First-principles data

With PBEsol, we obtain for a slab model of the (110) surface of GaP (about 10 Å thick) an electron affinity of 4.46 eV.
Calculations on substitutional S on the N site (S_N) (site 3 of 3) in ordered Hf₀.₂Ti₀.₈N (R3̄m) (20% S) with r2SCAN yield an electronic DOS in a window of about ±0.4 eV centered on the Fermi energy of 0.483 states/eV per atom.